According to r2SCAN+rVV10, BiO(AsO4) in C2/c has a bulk modulus B_0 of 62 GPa. At the r²SCAN level, SrNdGaO4 in #14 shows a bulk modulus B_0 of 124 GPa. According to r²SCAN, YThSi2 in #11 has a bulk modulus B_0 of 97 GPa. At the r²SCAN level, Bi2TiTeO8 in #2 shows a bulk modulus B_0 of 95 GPa. According to r²SCAN, Ti4WGe5Sb5 in #129 has a bulk modulus B_0 of 115 GPa. At the r²SCAN level, ScHf3O6 in #35 shows a bulk modulus B_0 of 249 GPa. At the r²SCAN level, AlPa2TaN6 in #14 shows a bulk modulus B_0 of 241 GPa. At the r²SCAN level, Li3BiSn2O8 in #96 shows a bulk modulus B_0 of 79 GPa. According to r²SCAN, AgTiO2F in #46 has a bulk modulus B_0 of 139 GPa. According to r²SCAN, Ni4GeAs in #62 has a bulk modulus B_0 of 163 GPa. At the r²SCAN level, CrB-type YCo shows a bulk modulus B_0 of 70 GPa. According to r²SCAN, TiTa2N5 in #63 has a bulk modulus B_0 of 229 GPa. According to r²SCAN, Rb3VO4 in #62 has a bulk modulus B_0 of 35 GPa. At the r²SCAN level, LiCa2CeSeS3 in #62 shows a bulk modulus B_0 of 44 GPa. At the r²SCAN level, Mg3GeN in #221 shows a bulk modulus B_0 of 87 GPa. At the r2SCAN+rVV10 level, Cs3In4B4N4 in #187 shows a bulk modulus B_0 of 38 GPa. According to r²SCAN, ordered Hf0.75Ti0.25O2 in #2 has a bulk modulus B_0 of 194 GPa. At the r2SCAN+rVV10 level, Hg11Cd15Te20Se6 in #160 shows a bulk modulus B_0 of 38 GPa. At the r2SCAN+rVV10 level, Cs4KAu3Cl2 in #99 shows a bulk modulus B_0 of 20 GPa. According to r²SCAN, FeNiAl2 in #123 has a bulk modulus B_0 of 140 GPa. At the r2SCAN+rVV10 level, AgBi2O2(PO4) in #33 shows a bulk modulus B_0 of 86 GPa. According to r²SCAN, NiHg2S in #160 has a bulk modulus B_0 of 45 GPa. According to r2SCAN+U, BiCuO3 in #161 has a bulk modulus B_0 of 125 GPa. At the r2SCAN+rVV10 level, K2TeO3 in #147 shows a bulk modulus B_0 of 31 GPa. According to r²SCAN, Zr8Ge8Sb2AsTe5 in #25 has a bulk modulus B_0 of 50 GPa. At the r²SCAN level, AgPd3Hf4Ti8S24 in P-31m shows a bulk modulus B_0 of 61 GPa. According to r²SCAN, ZnGa5ZrN7 in #4 has a bulk modulus B_0 of 179 GPa. At the r²SCAN level, Ni2PtTe2 in #11 shows a bulk modulus B_0 of 78 GPa. At the r²SCAN level, Zr2O3I2 in #12 shows a bulk modulus B_0 of 27 GPa. According to r2SCAN+rVV10, K3Al5Te8 in #5 has a bulk modulus B_0 of 21 GPa. At the r²SCAN level, Ni13Pd2 in #2 shows a bulk modulus B_0 of 201 GPa. At the r²SCAN level, Co3Ni4ZnGa4 in P-3m1 shows a bulk modulus B_0 of 171 GPa.